| compound | system | functional | remark | C 1s core-level binding energy (CLBE, Fermi-level reference, aligned to one measured peak) [eV] |
|---|---|---|---|---|
| 0.25 ML O(hcp)/Ru(0001)-(2×2) | C atom (bonded to 2 O and C) of intact adsorbed tBuCOOH, adsorbed at an areal density of 0.99/nm² | r²SCAN ΔSCF on r²SCAN+rVV10 geometries | its lab check passed, but had no case like this | 287.45 |